Computed values

Zr3Ti3Ge2As in P-62m, (0001) plane strained biaxially by -1%
functional: hybrid DFT (HSE06)
electronic density of states near the Fermi level (within about 0.2 eV): 0.196 states/eV per atom
E_strained − E_unstrained: 2.895 meV/atom
⟨σ_∥⟩ (tension positive): -2.750 GPa

Pt4Ag in I4/m, in the Pt4Cu lattice
functional: DFT (PBEsol)
electronic density of states near the Fermi level (within about 0.2 eV): 1.256 states/eV per atom

Ni2PdSn in Cmcm, in the Ni2AuSn lattice
functional: HISS
electronic density of states near the Fermi level (within about 0.2 eV): 0.375 states/eV per atom

OsGaTl in I4mm
functional: SCAN
electronic density of states near the Fermi level (within about 0.2 eV): 0.176 states/eV per atom
mean Fermi speed: 5.005 10⁵ m/s

TaTiRu4Rh2 in P4/mmm
functional: WC
electronic density of states near the Fermi level (within about 0.2 eV): 1.069 states/eV per atom

Nb5Ir in Cmmm
functional: r2SCAN-L
electronic density of states near the Fermi level (within about 0.2 eV): 0.753 states/eV per atom

NbMoCo6 in P4/mmm
functional: SOGGA
electronic density of states near the Fermi level (within about 0.2 eV): 1.025 states/eV per atom
spin polarisation in the vicinity of the Fermi level: -15.17 %
largest on-site spin moment: 0.916 Bohr magnetons

ordered Mo0.5W0.5Si2 in Cmmm
functional: vdW-DF3-opt1
electronic density of states near the Fermi level (within about 0.2 eV): 0.084 states/eV per atom